Computed values

## Ti<sub>2</sub>HfSe<sub>6</sub>, isolated sheet
DFT-PBEsol results
lattice constant a: 6.159 Å
height between the outermost atoms: 3.116 Å

## PdNi5 (P2/m)
DFT-PBEsol results
lattice constant a: 4.326 Å
lattice constant b: 2.539 Å
lattice constant c: 6.107 Å
density: 9.898 g/cm³
mean distance to the nearest neighbour: 2.452 Å
β of the conventional cell: 90.68 °

## LaTiGe2 (Cmcm)
DFT-PBEsol results
lattice constant a: 4.196 Å
lattice constant b: 19.31 Å
lattice constant c: 4.149 Å
density: 6.562 g/cm³
mean distance to the nearest neighbour: 2.710 Å
shortest distance between two atoms: 2.485 Å

## rhombohedral ZnCdSSe (R3m, no. 160), Ga-for-Zn substitution (Ga<sub>Zn</sub>), 1 in 7
DFT-PBE results
lattice constant a: 4.123 Å
lattice constant c: 20.40 Å
mean distance from the doped site to its 4 nearest neighbours: 2.554 Å
change in volume per atom: 1.576 %